B3P2As(11-20) surface (P3m1, no. 156), 6.5 Å thick film
functional: PBEsol
ionization potential: 5.57 eV